First-principles data

Compound & Symmetry & Case & Functional & Remark & ΔE$_{sub}$ [eV] \\
\hline
MgHf$_{2}$Ni$_{9}$ & P4/mmm, tetragonal & Ti$_{\mathrm{Hf}}$, 1 in 8 & DFT-r2SCAN & - & 0.13 \\
YCo2SiP & I4mm & C substituting for P, 1 in 5 & DFT-PBEsol & - & 3.13 \\
Y$_{5}$Ir$_{2}$Ga & Fmmm, orthorhombic & Hg$_{\mathrm{Ga}}$, 1 in 4 & DFT-HSE06 & - & -0.15 \\
Ba$_{2}$TiSnO$_{6}$ & Pmm2, orthorhombic & S$_{\mathrm{O}}$ (site 1 of 5), 1 in 24 & DFT-HSE06 & - & 3.81 \\
Pt$_{5}$NiAs & Pmmm, orthorhombic & P$_{\mathrm{As}}$, 1 in 4 & optPBE-vdW & doubtful: it includes the strain energy of another functional's geometry & -0.51 \\
MoP2 & Cmc21 & Sb substituting for P (4-fold site), 1 in 24 & DFT-HSE06 & - & 1.67 \\
Cs$_{2}$Ge$_{3}$Te$_{5}$ & C2/m, monoclinic & Sr$_{\mathrm{Cs}}$, 1 in 6 & MS1 & doubtful: it includes the strain energy of another functional's geometry & -0.70 \\
ordered Cd$_{0.5}$Zn$_{0.5}$Se$_{0.25}$Te$_{0.75}$ & P$\bar{4}$m2, tetragonal & Sb$_{\mathrm{Te}}$ (next to 2 Cd and 2 Zn), 1 in 12 & DFT-PBEsol & - & 1.39 \\